{"compound": "Ti2FeIr2CuGa2", "space_group": "P-4m2", "method": "PBEsol+DMFT", "largest lasting moment of a d shell in the paramagnet [μB]": 0.678, "largest instantaneous moment of a d shell [μB]": 1.818, "mass enhancement of the quasiparticles": 1.519}
{"compound": "V2Mo", "space_group": "#69", "method": "PBEsol+DMFT", "largest lasting moment of a d shell in the paramagnet [μB]": 0.253, "largest instantaneous moment of a d shell [μB]": 1.887, "mass enhancement of the quasiparticles": 1.258}